DFT results

Compound, Space group, Method, Remark, Result
TiCuP2, P4/nmm, r2SCAN, "metallic, and in good metals electrons carry most of the heat", electronic part of the thermal conductivity at 300 K derived from the electrical resistivity via the W–F law 30 W m⁻¹ K⁻¹; B/G 1.92; longitudinal sound velocity 6.63 km s⁻¹; shear-wave speed cs 3.68 km s⁻¹; average sound speed v_avg 4.10 km s⁻¹; TD 511 K; κ_min 1.4 W m⁻¹ K⁻¹
C8H9NO6, Pc, r²SCAN+rVV10, -, average C Bader charge 0.70 e; average H Bader charge 0.36 e; average O Bader charge -1.24 e; average N Bader charge -1.38 e
Hf3Ag2, I4/mmm, r2SCAN, -, "free-carrier plasma energy without interband screening 3.95 eV; minimum principal-axis bare plasma energy ħω_p,min 3.01 eV; lowest plasmon frequency 12.61 eV; solar absorptance of an opaque sample 44 %; visible light transmittance of a 10 nm film 21 %; spectral width of the hyperbolic regime 0.00 eV"
HfZr2InB, P4/mmm, r2SCAN, -, V/N 19.9 Å³ per atom
C13H9IN2O6, P-1, r²SCAN+rVV10, -, energy offset between the first and second valence bands 0.17 eV
ZrSe2S, P21/m, r²SCAN+rVV10, -, hole density-of-states effective mass 3.8 m_0; effective valence band density of states (300 K) 1.9e+20 cm^-3; energy offset between the first and second valence bands 0.01 eV
Sc5InSi2, I4/mcm, r2SCAN, -, formation energy per atom -0.68 eV/atom
Y4PSe3, Cmmm, r2SCAN, -, elastic constant C44 33.6 GPa; elastic constant C55 85.0 GPa; elastic constant C66 32.7 GPa
HoHO, F-43m, r2SCAN, -, V/N 11.9 Å³ per atom
NiRh4Pd, P4/mmm, r2SCAN, -, Js 0.48 T; spin polarization ratio at the Fermi level 12 %
LaRu4P3, P4/mmm, r2SCAN, -, average interband dielectric loss factor ε″ over the 800–2500 nm band 33
PuMgSnH, P4/nmm, r2SCAN, -, N(EF) with SOC 0.73 per eV per atom
C10H10B2N4, P21/m, r²SCAN+rVV10, -, electron DOS mass mde 8.5 m_0; 300 K effective density of conduction-band states NC 6.2e+20 cm^-3; splitting between the lowest and second-lowest conduction bands 0.00 eV; mh* 6.3 m_0; hole density-of-states effective mass 6.4 m_0; effective valence band density of states (300 K) 4.1e+20 cm^-3
La2Pt5Ga3, Ibam, r2SCAN, -, mean Bader basin volume V_Bader of La 20.9 Å^3; mean Bader basin volume V_Bader of Pt 22.5 Å^3; mean Bader basin volume V_Bader of Ga 13.7 Å^3
EuAu2, Imma, r²SCAN+U, -, average europium spin moment with its induced spin polarisation included 7.12 μB
YCo(CN)6, P63/mmc, r2SCAN, -, C–N nearest-neighbor distance 1.16 angstrom; Co–C nearest-neighbor distance 1.87 angstrom; Y–N nearest-neighbor distance 2.35 angstrom